Formula, System, Functional, Remark, ⁶⁷Zn quadrupole coupling C_Q (eQV_zz/h) [MHz], Asymmetry η_Q of the quadrupole coupling tensor
amorphous InGaZnO₄ quenched at 3 K/ps, "Zn atom (neighbours O at 1.90, 1.93 and 1.96 Å; H at 1.73 Å; nearest metal In at 3.04 Å; 1.73 Å from the defect) at interstitial H (charge -1; as H on metal; nearest metals Zn at 1.7 Å, In at 1.8 Å, In at 2.8 Å, Ga at 3.3 Å and Zn at 3.5 Å)", HSE06 on r²SCAN geometries, "such values missed their lab check; a learned potential made the glass; usually not the lowest form at this charge; the sign means little, as η is near 1", 22.6, 0.94